Compound  Symmetry  System  Method  Remark  Result  measured
SrLaGaO4  I4mm  (100) surface, 3.8 Å film  PBEsol  -  theoretical E_g (direct) 2.977 eV  -
PbCdSeTe  R3m  (11-20) surface, 8.5 Å film  HSEsol  -  VBM depth below vacuum 5.2 eV  -
monoclinic ordered Mg0.25Cd0.25Zn0.5O  Pm, monoclinic  -  HSE06  -  theoretical largest gap near E_F 2.301 eV; theoretical energy gap between occupied and unoccupied states 2.301 eV  -
wurtzite BeO (11-20) surface  -  film thickness 10.8 Å  PW91  -  theoretical E_g (direct) 6.016 eV  bulk BeO (P63mc): band gap = 10.6 eV
LaPd2Ge2  I4/mmm  -  PET-OMat-S (machine-learned potential)  -  formation enthalpy -0.9 eV/atom  -
tetragonal Hf3C2N  I4/mmm, tetragonal  -  PBEsol  without LO-TO splitting  highest-frequency Γ mode without LO–TO splitting 630 1/cm  -
monoclinic ordered Sc0.6Al0.4N  C2/m, monoclinic  neutral Al-on-Sc antisite defect (site 1 of 2), relative to the pure elements, supercell of 30 atoms  PBEsol  -  formation energy E_f 1.6 eV  -
monoclinic Hg3CdZn2Te6 (010) surface  Cm, monoclinic  film thickness 6.7 Å  HSE06  -  VBM depth below vacuum 5.9 eV  -
Fe3PdN  Pm-3m  O substituting for N, 25% O  PW91  -  N(E) within ~0.4 eV of E_F 0.891 states/eV per atom; spin polarisation of the electronic states near the Fermi level -61.26 %; net spin magnetization integrated over the cell 32.08 μB; maximum site-projected spin moment 2.530 μB  -
tetragonal ZrO2  P42/nmc, tetragonal  -  PBE  -  formation enthalpy -3.4 eV/atom  ZrO2 (monoclinic, P21/c): formation enthalpy = -1100.6 kJ/mol (298 K)
tetragonal AgGaMg4Li2  P4/mmm, tetragonal  -  revTPSS  -  N(E) within ~0.4 eV of E_F 0.242 states/eV per atom; energy of mixing ΔE_mix (reference states: LiMg2Ag and LiMg2Ga, both in space group Fm-3m) -19.39 meV/atom  -
triclinic Nb2LuYO8  P1, triclinic  -  PBE  -  mean Lu–neighbor distance (7 nearest neighbors) 2.269 Å  -